## RuBr2F (Immm)
r2SCAN+rVV10 results
least plasma energy over polarisations: 0.43 eV
share of sunlight that a flat surface absorbs: 77 %
plasmonic quality −ε1/ε2 at 1550 nm: 0.00
reflectance at 1550 nm: 38 %
contrast of the reflectance between polarisations at 1550 nm: 66 points

## fergusonite LaNbO4 (C2/c), temperature: 600
Boltzmann equation in PET-MAD (on a structure that the potential relaxed and DFT didn't) results
mean lattice thermal conductivity at 600 K by the Boltzmann equation in a learned potential: 1.80 W/(m K)
lattice thermal conductivity in its best direction at 600 K by the Boltzmann equation in a learned potential: 2.10 W/(m K)
lattice thermal conductivity in its worst direction at 600 K by the Boltzmann equation in a learned potential: 1.40 W/(m K)
ratio of the best direction's lattice thermal conductivity to the worst's at 600 K by the Boltzmann equation in a learned potential: 1.45
mean lattice thermal conductivity with one isotope of each element at 600 K by the Boltzmann equation in a learned potential: 1.80 W/(m K)
mean width of the phonons, as a share of their frequency, at 600 K by the Boltzmann equation in a learned potential: 7.2 %